First-principles data

With DFT-HSE06, we obtain for vanadium (V, which isn't a vacancy) on In's site in InAl7N8 [Cm] (an ordered alloy) a nearest-neighbour V–N distance, charge state +2 of 1.80 angstrom, an off-center distance of the V dopant, charge state +2 of 0.02 angstrom, a nearest-neighbour V–N distance, charge state +1 of 1.86 angstrom, an off-center distance of the V dopant, charge state +1 of 0.04 angstrom, a nearest-neighbour V–N distance, charge state 0 of 1.95 angstrom and an off-center distance of the V dopant, charge state 0 of 0.04 angstrom.